## amorphous InGaZnO4 of low density (5.53 g/cm³), O atom (bonded to 1 In and 2 Ga; 2.57 Å from the defect) at interstitial H (charge -1; as a hydroxyl; nearest metals Ga at 2.4 Å, In at 2.6 Å, In at 2.7 Å, Ga at 2.7 Å and Ga at 2.9 Å)
r²SCAN results
remark: not checked against measurements; a learned potential made the glass; metals trap two of the electrons, and in HSE06 such forms are almost never as stable as charge +1; without the cell's charged background, about 0.2 eV higher per unit of positive charge; with the core hole its sign may differ
initial-state O 1s core-level binding energy shift relative to the O average in the defect-free film: -0.31 eV
change in the atom's initial-state O 1s binding energy on introducing the defect: -0.50 eV